GdAu6Cd (Fm-3m) by r2SCAN -> magnetic moment 0.00 μB/atom
Tl2WCl6 (I4/mmm, No. 139) by r2SCAN -> calculated min. direct gap 0.35 eV